Computed values

compound; symmetry; case; method; calculated electronic band gap [eV]; measured
C2OZr3; C2/m; (010) face, 4.9 Å thick film; hybrid DFT (HSE06); 0.00; -
LaFeAl4; Pmma; (001) surface, 6.9 Å film; hybrid DFT (HSE06); 0.00; -
AlGa2Hf2; Fdd2; (100) face, 9.3 Å thick film; hybrid DFT (HSE06); 0.00; -
Co4PdAl5; P4/mmm; (110) surface, 6.0 Å film; HISS; 0.00; -
Co2NiPd; P-6m2; (11-20) face, 3.8 Å thick film; DFT (PBEsol); 0.00; -
Ga2AlP2Sb; Imm2; -; hybrid DFT (HSE06); 1.45; -
Al2LaSn2; Fmmm; -; WC; 0.00; -
PdCuZnAl; P4mm; (110) surface, 6.4 Å film; hybrid DFT (HSE06); 0.00; -
BeTe4Zn3; I-42m; (100) face, 14.9 Å thick film; DFT (PBEsol); 0.98; -
AsAuSn; C2; (100) face, 16.7 Å thick film; hybrid DFT (HSE06); 0.00; -
La4Ag3Cu; P4/mmm; (110) surface, 5.2 Å film; DFT (r2SCAN); 0.00; -
Ag3Br2Cl3; Cm; -; hybrid DFT (HSE06); 0.00; -
In3PdSc4; P4/mmm; (110) face, 9.3 Å thick film; hybrid DFT (HSE06); 0.00; -
Pt8Al; I4/mmm; (100) surface, 4.1 Å film; DFT (r2SCAN); 0.00; -
Ni2RhZn3; P4/mmm; (101) face, 5.5 Å thick film; DFT (PBEsol); 0.00; -
AuLiP2; C2/m; (010) face, 8.0 Å thick film; hybrid DFT (HSE06); 0.00; -
TeV3; Pm-3n; -; AM05; 0.00; -
MgCu5; -; (110) film, about 10 Å thick ({311} on the underlying cubic axes); SOGGA; 0.00; -
PtCoGe; P3m1; (11-20) surface, 8.1 Å film; DFT (PBEsol); 0.00; -
Nb3O10V; Pm; -; r2SCAN+D3(BJ); 2.02; -
CaAu2In2; -; (100) film, about 9 Å thick (on the ordered crystal's own axes), with Si for the outermost In; hybrid DFT (HSE06); 0.00; -
Bi7La3; -; (010)-oriented film, approximately 13 Å thick, with As on the outermost Bi sites; DFT (r2SCAN); 0.00; -
YMnAu4; -; (110) film, about 8 Å thick; hybrid DFT (HSE06); 0.00; -
Fe3InPb2; Cmmm; -; hybrid DFT (HSE06); 0.00; -
CuMg5; -; (10-10)-oriented film, approximately 9 Å in thickness, {11-20}-oriented with respect to the parent hexagonal axes; hybrid DFT (HSE06); 0.00; -
vanadium(IV) oxide; I4/m; (100) face, 10.0 Å thick film; DFT-LDA; 0.00; bulk VO2 (monoclinic M1, P21/c): band gap 0.7 eV (approximate, insulating phase below 68 C)
HfN2TiZr2; Amm2; (010) face, 11.4 Å thick film; DFT (PBEsol); 0.00; -
FeCo2; C2/m; (001) surface, 15.8 Å film; SOGGA; 0.00; -
Cd2SSe; Pmmn; (100) face, 3.9 Å thick film; hybrid DFT (HSE06); 1.86; -
Ba4Bi2S; C2/m; (010) face, 9.6 Å thick film; r2SCAN+SOC; 0.22; -
BiYZr; I4/mmm; (100) face, 6.4 Å thick film; r2SCAN+SOC; 0.00; -
Ta6Zn7; R-3m; (10-11) face, 4.3 Å thick film; DFT (r2SCAN); 0.00; -